With HSE06 on r2SCAN geometries, we obtain for an O atom (bonded to 2 In, 1 Ga and 1 Zn; 3.82 Å from the defect) at interstitial H (charge -1; as a hydroxyl; nearest metals Ga at 2.5 Å, In at 2.6 Å, Zn at 2.8 Å, Zn at 2.9 Å and In at 3.1 Å) in InGaZnO4 with an amorphous structure (remark: such values missed their lab check; a learned potential made the glass; it may ionize in a larger cell; metals trap two of the electrons, and in HSE06 such forms are almost never as stable as charge +1) a quadrupole coupling C_Q of ¹⁷O of -2.78 MHz. Calculations on an O atom (bonded to 2 In and 1 Ga; 3.25 Å from the defect) at interstitial H (charge -1; as H on metal; nearest metals Zn at 1.7 Å, In at 1.8 Å, Ga at 2.8 Å, In at 3.2 Å and Zn at 3.2 Å) in amorphous In-Ga-Zn oxide (In:Ga:Zn = 1:3:2) with r2SCAN (remark: such values missed their lab check; a learned potential made the glass; the structure isn't a minimum in HSE06; usually not the lowest form at this charge) yield a quadrupole coupling C_Q of ¹⁷O of 5.80 MHz and a field-gradient asymmetry η of 0.23.